Crystal, Case, Theory, Remark, IAO-derived net atomic charge q(Al) in the ground state [e]
non-crystalline Al₂O₃ layer over a non-crystalline In₃GaZn₂O₈ underlayer, Al atom (bonded to 5 O at 1.80 to 2.01 Å; 3.2 Å from the defect's centre; 1.8 Å into the amorphous Al2O3 from the interface) at an O vacancy (charge +2; 2.1 Å into the amorphous Al2O3 from the interface) in a stack, HSE06 hybrid DFT, one small model of the interface; includes a wider rearrangement of the stack; atoms move off their sites, 1.34
non-crystalline ZrO₂ layer over a non-crystalline Al₂O₃ underlayer, Al atom (bonded to 4 O at 1.74 to 1.83 Å; 2.9 Å from the defect's centre; 1.7 Å into the amorphous Al2O3 from the interface) at an O vacancy (charge +2; 0.9 Å into the amorphous Al2O3 from the interface) in a stack, HSE06 hybrid DFT, one small model of the interface; includes a wider rearrangement of the stack; atoms move off their sites, 1.35